First-principles data

With r2SCAN-D4//ωB97X-D3(BJ), we obtain for the product complex (PC) of the gas-phase protolysis reaction Sb(N(CH$_{3}$)$_{2}$)3 + CH$_{3}$OH → Sb(N(CH$_{3}$)$_{2}$)2(CH$_{3}$O) + HN(CH$_{3}$)$_{2}$ (multiplicity = 1) (remark: not checked against measurements) a ΔH(298 K) relative to separated reactants of -62.8 kJ mol⁻¹.
Calculations on the prereaction complex for the ligand exchange HfH(CH$_{3}$O)$_{3}$(g) + AlH$_{3}$(g) → HfH$_{2}$(CH$_{3}$O)$_{2}$(g) + AlH$_{2}$(CH$_{3}$O)(g) (multiplicity = 1) with r2SCAN-D4//ωB97X-D3(BJ) (remark: not checked against measurements) yield a ΔH(298 K) relative to separated reactants of -139.0 kJ mol⁻¹.
With ωB97M-V//ωB97X-D3(BJ), we obtain for an intermediate of the gas-phase ligand exchange PtH2(CH3)Cp + AlH3 → PtH3Cp + AlH2(CH3) (spin singlet, original and newly formed bonds coexisting) (remark: not checked against measurements) a ΔH(298 K) relative to separated reactants of -17.9 kJ mol⁻¹.
With PBE0-D3(BJ)//ωB97X-D3(BJ), we obtain for the reactant-side complex (gas-phase ligand exchange, IrCl3 + AlH(CH3)2 → IrHCl2 + Al(CH3)2Cl) (triplet) (remark: not checked against measurements; strong spin-orbit coupling is left out) a ΔH(298 K) relative to separated reactants of -173.8 kJ mol⁻¹.